Computed values

Compound  Case  Method  Remark  Result
thermal ALD of RuAl on Al/Ru-terminated RuAl(110) from Ru(chd)(CO)3, then Al(CH3CH(CH2)CH3)3  doses: 10 Pa for 2 s then 100 Pa for 10 s, with 5 s purges, chd: 1,3-cyclohexadiene  a mean-field microkinetic model on RPBE//rev-vdW-DF2 (worse than guessing on published processes)  this model missed its lab check; growth from the precursor alone may be false; the model has no sink for the precursor's carbon, so any that stays limits growth; no growth of RuAl, with solid C favoured; that may be false, as this functional puts deposition too far uphill; not yet steady  net Al growth per cycle (400 °C) 0.14 atoms/nm²; net Ru growth per cycle (400 °C) 0.071 atoms/nm²
CH₃N(CH₃)CH₂C(CH₃)O on Al-terminated NiAl(100)  -  r²SCAN+rVV10//rev-vdW-DF2  the same calculation in rev-vdW-DF2 missed its lab check  adsorption energy (negative if bound) -3.63 eV; formation energy (against CH4(g), H2O(g), NH3(g) and H2(g)) 2.48 eV